DFT results

Mo3WS8 (space group Imm2), +0.5% uniaxial strain along [100] by LDA (remark: doubtful) => electron effective mass m* 0.54 mₑ
ScSbSe3, sheet by GGA-PBEsol => electron effective mass m* 0.19 mₑ
InAlMgO$_{4}$ (indium aluminum magnesium oxide) (space group R3m), +4.5% shear strain between [11-20] and [0001] by GGA-PBE => electron effective mass m* 0.30 mₑ
Y3Sc2InN6 (space group Cm) by r²SCAN => electron effective mass m* 0.35 mₑ
Cd4 S1 Se5 Zn2 (space group P3m1), -0.5% biaxial strain in the (0001) plane by r²SCAN => electron effective mass m* 0.11 mₑ
ordered Zr$_{0.5}$Ti$_{0.5}$O$_{2}$ (space group P2/c), +2% biaxial strain in the (010) plane, other dimensions held by BLYP => electron effective mass m* 0.74 mₑ
Sr$_{2}$TiSnO$_{6}$ (strontium titanium tin oxide) (space group P4/mmm), on the lattice of Ba2TiSnO6 by GGA-PBE => electron effective mass m* 0.69 mₑ
rock-salt BaSe (space group Fm-3m), +1.2% uniaxial strain along [111] by RPBE => electron effective mass m* 0.42 mₑ
InGaAlN3 (space group P3m1), +2.4% uniaxial strain along [11-20] by GGA-PBEsol => electron effective mass m* 0.14 mₑ
HfS2, sheet by GGA-PBE => electron effective mass m* 0.43 mₑ
ordered Ti$_{0.5}$Zr$_{0.5}$S$_{2}$ (space group P3m1) by GLLB-SC => electron effective mass m* 1.00 mₑ
MgZn2O3 (space group Cm) by RPBE => electron effective mass m* 0.22 mₑ